Computed values

Formula	Case	Functional	Remark	Harmonic vibrational frequency [cm⁻¹]
SiO2(101) (α-cristobalite, 4.9 single silanols/nm²)	loss peak (mostly the O-H stretch of weakly hydrogen-bonded OH bonded to Si; the 3rd highest in wavenumber of 3 such) in the infrared difference spectrum (after less before, reacting groups only, field normal to the surface, 20 cm-1 line width) of the step O-MoOCl3* + NH3 → O-MoOCl2(NH2)* + HCl (earlier: MoOCl4 binds at O-H and loses Cl as HCl), cell area 1.6 nm²	r2SCAN+rVV10	such values missed their lab check in r2SCAN+rVV10; the product may have lower forms	3729